Computed values

ordered Hf0.4Zr0.6N (100) (C2/m) (4.6 Å film) was studied in PBEsol, where its work function equals 4.0 eV.